DFT results

According to HSE06 hybrid DFT, a (100)-oriented surface of tetragonal CuAgBaSb$_{2}$ in #129 (7.1 Å film) (remark: doubtful: it includes the strain energy of another functional's geometry) has a surface formation energy of 0.6 J m⁻².

At the HSE06 hybrid DFT level, a (010)-oriented surface of monoclinic KAsF$_{6}$ (potassium hexafluoroarsenate) in #12 (15.4 Å film) shows a surface formation energy of 0.1 J m⁻².